Simulation summary

Formula; Space group; System; Theory; Remark; Effective DOS N_eff (T = 300 K) [×10¹⁹ per cm³]; Calculated Seebeck coefficient S at 300 K and 1 × 10¹⁸ cm⁻³ [μV K⁻¹]; Modeled maximum power factor at 300 K [μW/(cm K²)]; Clamped-ion dielectric permittivity ε(∞); Static dielectric constant; Energy of the highest-frequency phonon mode [meV]
monoclinic ZrMo2O8 (zirconium molybdate); C2/m, #12; mobile holes (h⁺); PBEsol on HSE06 bands; "The mobility isn't shown to be converged with the carriers' mesh of wavevectors; At their thermal speed the carriers would travel less than 0.5 nm between collisions, so transport in bands, which the calculation assumes, doesn't hold"; 20; 630; 3.7; 4.00; 18.8; 124